DFT results

single F-for-O substitution in a low-density model of amorphous InGaZnO4 at 5.53 g/cm³, at an O site originally bonded to Ga at 1.85 Å, Zn at 1.87 Å, Zn at 1.97 Å | HSE06 (relaxed in HSE06) (remark: a learned potential made the glass; not checked against measurements; one site in one model; the glass itself moved as HSE06 relaxed it) | O vacancy filling energy relative to ½F2 (q = 0 empty, q = +1 filled, EF at the CBM, negative if exothermic) -4.74 eV | O vacancy filling energy relative to ½F2 (q = +2 empty, q = +1 filled, EF at the CBM, negative if exothermic) -4.33 eV